DFT results

A (011)-oriented surface of ZrSc2N2 (No. 71) was studied in DFT-r2SCAN, where its work function Φ equals 3.19 eV.